r2SCAN+rVV10 gives a surface Al atom (bonded to 6 O; 3.1 Å below the surface's top heavy atom; one of 10 alike) of hydroxylated α-Al₂O₃(1-102) surface with 4.1 terminal and 4.1 bridging OH groups per nm² a shortest bond length Al-O of 1.88 Å and a longest bond length Al-O of 1.97 Å.

PBEsol on r2SCAN geometries predicts that Al interstitial in a-MgAl₂O₄ (charge state +3, EF at midgap, averaged over the lowest-energy site of each cell) (remark: not checked against measurements; a learned potential made the glass) has a solution energy (against bulk Al) of -1.80 eV and a solution energy (against a free Al atom) of -5.61 eV.